DFT results

Formula & Symmetry & System & Theory & Result \\
\hline
CsH$_{2}$I & Pmmn & - & r²SCAN & cell parameter a 5.500 Å; lattice constant b 5.694 Å; lattice constant c 8.097 Å; calculated density 3.429 g/cc; average nearest-neighbour interatomic distance 1.979 Å; smallest first-neighbour distance of cesium 3.295 Å \\
MgCd$_{7}$SSe$_{7}$ & P3m1 & ε$_{biax}$ = -1.5% in the (0001) plane & HSE & cell parameter a 4.245 Å; lattice constant c 28.43 Å; calculated density 5.223 g/cc; average nearest-neighbour interatomic distance 2.608 Å; smallest first-neighbour distance of selenium 2.579 Å; longest Se bond length in the first coordination shell 2.661 Å \\